Simulation summary

With HSE06, we obtain for Mg2CdZnSe4(100) surface [I-42m, tetragonal] (film thickness 14.8 Å) an E_vac − E_CBM of 5.1 eV.
Calculations on PdPtAg7 [P-6] with EAM (force field) yield a modulus of rigidity (Hill average) of 32.95 GPa, an aggregate Young's modulus Y (VRH) of 90.15 GPa, a Γ-point frequency of the computational cell's topmost phonon branch of 174.0 cm⁻¹, a mixing enthalpy with respect to P-62m Pd2Ag7 and P-62m Pt2Ag7 of -0.246 meV/atom, a Hill-averaged Poisson ratio of 0.368 and an isotropic aggregate V_P of 3.666 km/s.
Calculations on ordered Ba2As0.5P0.5(101) surface [P4/mmm, tetragonal] (film thickness 13.2 Å) with PBEsol yield an E_surf of 0.4 J/m^2.
With PBEsol, we obtain for Pd on the Pt site in Ru4Pt [P63/mmc, hexagonal] (doped with 12.5% palladium) a density of states within about 0.4 eV of the Fermi energy of 0.927 states/eV per atom.
Calculations on B2Al3In3Sb4As4 [C2, monoclinic] with PBEsol yield an E_form of 0.1 eV atom⁻¹.
With vdW-DF3-opt1, we obtain for Sc5As4Se [Immm] a density of states within about 0.4 eV of the Fermi energy of 0.242 states/eV per atom.
Calculations on MnRh5Cu2 [I4/mmm] with r²SCAN (remark: doubtful) yield a modulus of rigidity (Hill average) of 93.88 GPa, an aggregate Young's modulus Y (VRH) of 245.6 GPa, an elastic stiffness constant C11 of 309.6 GPa, an elastic stiffness constant C12 of 171.6 GPa, an elastic stiffness constant C13 of 176.4 GPa and an elastic stiffness constant C33 of 257.9 GPa.
With vdW-DF-cx, we obtain for Y3RhPd2InSn2 [Amm2, orthorhombic] a density of states within about 0.2 eV of the Fermi energy of 0.539 states/eV per atom.
Calculations on Ca2Mg2CuSe5 [Imm2, orthorhombic] with LDA (remark: doubtful: it includes the strain energy of another functional's geometry) yield an E_form of -1.2 eV atom⁻¹.
Calculations on Sc5Pt4Ga(110) surface [P4/mmm, tetragonal] (film thickness 4.6 Å) with PBEsol yield a density of states within about 0.2 eV of the Fermi energy of 0.904 states/eV per atom.
With MACE-MPA-0 (machine-learned potential), we obtain for Sc substituting for Zr in BaZrO3 [Imma] (1 in 8) a substitution energy of 1.3 eV.
Calculations on the (11-20) surface of PbGeTeO6 [P312] (7.7 Å film) with HSE06 yield an E_vac − E_CBM of 4.1 eV.
With MACE-MPA-0 (machine-learned potential), we obtain for SnC7 [P-43m] an isotropic aggregate V_P of 8.307 km/s, a polycrystalline shear wave velocity of 4.725 km/s and a θ_D from the mean sound velocity of 792.3 K.
With HSE03, we obtain for ZrCd3(111) surface [Pm-3m, cubic] (film thickness 12.5 Å) a work function Φ of 3.6 eV.
With MACE-MPA-0 (machine-learned potential), we obtain for Sc2TaNbGe2 [P-4m2] (remark: doubtful: the cell is unstable against strain in DFT) an elastic stiffness constant C44 of 58.77 GPa and a Hill-averaged Poisson ratio of 0.374.
With BEEF-vdW, we obtain for GeSiCSn(010) surface [Pmm2, orthorhombic] (film thickness 5.6 Å) a density of states within about 0.2 eV of the Fermi energy of 0.480 states/eV per atom.